[rev-vdW-DF2] WOI2 adsorbed on Si-terminated t-WSi2(112) (remark: the surface itself rearranges; some starts fell apart, so it may be short-lived): shortest bond from adsorbate W to surface Si = 2.49 Å, shortest bond from adsorbate W to surface W = 3.05 Å, shortest bond from adsorbate I to surface Si = 2.59 Å, shortest bond from adsorbate O to surface Si = 1.69 Å, shortest bond from adsorbate O to surface W = 2.12 Å, longest W-I bond length within the adsorbate = 2.99 Å